According to r2SCAN, tetragonal KCoF3 (P4/mmm) (under 6 GPa pressure) (remark: doubtful: the run may have ended in a false, metastable or unconverged electronic or spin state) has a unit-cell edge length a of 3.942 Å and a cell parameter along the c axis of 3.979 Å. At the PBE level, Cu3Au-type PdAu3 shows a bulk elastic modulus of 143 GPa. At the PBE level, BaSrPb2O6 (Cmmm) shows a G_Hill of 50.66 GPa, a polycrystalline Young's modulus (Hill) of 130.3 GPa, a Poisson's ratio νH in the Hill approximation of 0.286, a longitudinal wave velocity of the polycrystalline aggregate of 4.695 km s⁻¹, a vt (polycrystal) of 2.570 km s⁻¹ and an elastic Debye temperature θD of 339.1 K. According to PBE, monoclinic HfWO5 (Pm) (uniaxial strain ε = +2.25% along [100]) has a unit-cell edge length a of 4.002 Å, a b-axis length of 3.819 Å, a cell parameter along the c axis of 6.595 Å, a volumetric mass density of 7.398 g/cc, a mean NN distance of 1.902 Å and a shortest Hf nearest-neighbour distance of 1.970 Å. At the r2SCAN level, CsNa7Ni2O6 (C2/m) shows a net magnetization of 0.0 μ_B/atom. According to PBEsol, orthorhombic PbSi3C4 (Amm2) has a direction-averaged hole mass mh (harmonic mean) of 0.375 m_0, a G_Hill of 128.1 GPa and a polycrystalline Young's modulus (Hill) of 311.1 GPa. At the HSE06@PBE level, trigonal Mg4SnSiO8 (P3m1) (uniaxial strain ε = +0.5% along [0001]) shows a calculated Eg of 4.7 eV. According to PBE, ReSTe (F-43m) (+4.5% shear strain between [001] and [110]) has a mean NN distance of 2.500 Å, a shortest Te nearest-neighbour distance of 2.793 Å and a maximum distance from Te to its first-shell neighbors of 2.860 Å. According to GW (G0W0@LDA), Pb2MgS2Se (P-3m1) (+3% biaxial strain in the (0001) plane, other dimensions held) has a calculated minimum direct band gap of 1.329 eV. According to PBEsol, orthorhombic TiPtNi2Si8 (Cmmm) has a DOS near EF (about ±0.4 eV) of 0.417 states/eV per atom. At the PBE+D4 level, cubic diamond (C) shows a calculated Eg of 4.2 eV. In the lab, C (Fd-3m) shows a band gap of 5.47 eV (diamond II). At the PBE level, rhombohedral ordered SnS1.75Se0.25 (R3m) (uniaxial strain ε = +2% along [0001]) shows a conduction-band effective mass of 0.44 m_0.